First-principles data

Q: What does HSE06 hybrid DFT give for Sb on Si's site near the interface of SiO2 on the polar faces of 4H-SiC (1.3 Å into the 4H-SiC from interface 2, the C face, (000-1), of 4H-SiC against SiO2, at a site bonded to 4 C) (remark: one site in one model; a metastable level; includes a wider rearrangement of the stack; not converged with the cell's size; this method missed its lab check; includes rebonding)?
A: The vertical 0-to--1 level measured from the valence band maximum of 4H-SiC is 3.70 eV, the energy gained by relaxing the defect in charge state -1 from the geometry of charge state 0 is 2.85 eV and the mass-weighted distortion ΔQ (0/-1) is 8.5 amu^½ Å.